| Crystal | Functional | Remark | Reaction barrier referenced to the separately adsorbed reactants [eV] |
|---|---|---|---|
| CCH2CHC + O → CCHCHC + OH reaction with all species adsorbed on Ir(111) | rev-vdW-DF2 | this method missed its lab check | 1.51 |